Calculated properties

reaction cyclo[C(CHC)CCHCHCH]* → cyclo[CCCHCHCH]* + CHC* on Al-terminated RuAl(100) by harmonic transition-state theory on RPBE//rev-vdW-DF2 => lg(k_fwd/s⁻¹) at 200 °C -1.8, lg(k_fwd/s⁻¹) at 300 °C 0.8, lg(k_fwd/s⁻¹) at 400 °C 2.7, base-10 logarithm of the per-site reverse rate constant in s⁻¹ at 300 °C and unit coverages 0.9
Ti8C5 (R-3m), r2SCAN structure by PBEsol => Fermi velocity averaged over the Fermi surface 2.64 ×10⁵ m/s